{"formula": "Mo(acac)3* -> Mo(acac)2* + acac* on Mo(110), acac precoverage 1.1 per nm²", "case": "1.75 nm² cell, acac: acetylacetonate", "xc": "rev-vdW-DF2", "remark": "this method missed its lab check on clean surfaces' barriers; the barrier may be far too high, as the path may not begin at the reactant's lowest pose; the layer rearranges into a higher form than its reference, and a lower one may exist; close to its periodic image, so may depend on the cell's size; the search may have missed a lower arrangement of the layer; no saddle, and the path may rise further", "E_a,app along the proposed path (gas-phase reactant as reference) [eV]": -5.54}
{"formula": "Nb(CH₃)₃Cl₂* → Nb(CH₃)₃Cl* + Cl* on Si-terminated NbSi₂(101̄2) with 7.8 Cl nm⁻² preadsorbed", "case": "slab area 1.53 × 10⁻¹⁴ cm² per cell", "xc": "RPBE//rev-vdW-DF2", "remark": "the surface itself rearranges; an adsorbed state may be short-lived; the layer has a lower arrangement that the search missed; the layer rearranges into a higher form than its reference, and a lower one may exist; the reactant is unbound in this method, so this means little", "activation energy (E_a) relative to the adsorbed reactant state [eV]": 5.71}
{"formula": "one added water molecule (whole or as two hydroxyls) in amorphous In-Zn oxide (In:Zn = 2:1)", "case": "at a site beside a void where it rests at charge 0 as two hydroxyls, with O bonded to In at 2.26 Å, In at 2.27 Å, In at 2.31 Å, and O bonded to Zn at 1.99 Å, In at 2.18 Å, Zn at 2.25 Å, Fermi level at the conduction band minimum, against water vapour", "xc": "HISS", "remark": "a learned potential made the glass; not checked against measurements, and a related check on crystals missed; without dispersion; one site in one model", "formation energy at charge 0 [eV]": -1.83}
{"formula": "zincblende GaAs", "sg": "F4̄3m, No. 216", "case": "Ta in an interstitial position (Taᵢ), overall spin moment 2 μB when the defect charge is +1, 1 μB when it is 0", "xc": "HISS", "remark": "this method missed its lab check", "donor level (0/+) above E_v [eV]": 1.55, "donor level (0/+) below E_c [eV]": 0.17}
{"formula": "α-Ge", "case": "substitutional Ga paired with substitutional N (Ga_{Ge}–N_{Ge}), at the measured lattice, charge -1, spin 1/2, about C3v symmetry, nucleus: Ge with 4 Ge at 2.45 to 2.46 Å, 8.27 Å from the atom with the most spin, mean of 6 alike", "xc": "DD-PBE0 on HSE06 geometries", "remark": "the cell is far too small for this state; sensitive to the k-mesh", "integrated spin magnetization in the atom's Voronoi volume [electrons]": 0.009}
{"formula": "gas-phase protolysis Ir(MeCp)(cod) + N2H4 → Ir(NH2NH)(cod) + MeCpH", "case": "MeCpH: 1-methylcyclopentadiene, cod: 1,5-cyclooctadiene", "xc": "transition-state theory with Eckart tunneling on ωB97M-V//ωB97X-D3(BJ)", "remark": "this method missed its lab check on rates", "log10(k_∞/cm³ molecule⁻¹ s⁻¹) at 100 °C": -34.7, "log10(k_∞/cm³ molecule⁻¹ s⁻¹) at 200 °C": -30.5, "log10(k_∞/cm³ molecule⁻¹ s⁻¹) at 300 °C": -27.7, "log10(k_∞/cm³ molecule⁻¹ s⁻¹) at 400 °C": -25.8}
{"formula": "single W adatom on Al(111) with Zr in a quarter of its top layer", "xc": "r2SCAN+rVV10", "remark": "not checked against measurements; the adatom is only metastable, as it can enter the surface; the search for paths was incomplete; the adatom is metastable, as it's lower once it enters or rearranges the surface; a saddle lies slightly off the traced path; functionals disagree on its spin; the added element's arrangement is assumed", "surface exchange barrier [eV]": 0.082}
{"formula": "rock salt AlN with P on 4.17% of the anion sites", "case": "stress-free, Al48P2N46 cell", "xc": "r2SCAN+rVV10", "remark": "not checked against measurements", "lattice parameter a [Å]": 4.088}